Simulation summary

[DD-PBE0 on HSE06 geometries] hexagonal BN, hydrogen–vacancy defect pair (Hᵢ–Vac_N), at the measured lattice, charge +1, spin 1/2, about Cs symmetry, nucleus: B with 3 N at 1.44 to 1.49 Å, 2.43 Å from the atom with the most spin, mean of 2 alike (remark: this charge is never the stable one): isotropic ¹¹B hyperfine coupling constant = 6.63 MHz, A_dip(¹¹B) (A∥ = A_iso + 2A_dip) = 0.89 MHz, boron-11 quadrupole coupling constant (QCC) = 3.59 MHz, net unpaired spin inside the atomic Voronoi polyhedron = 0.006 electrons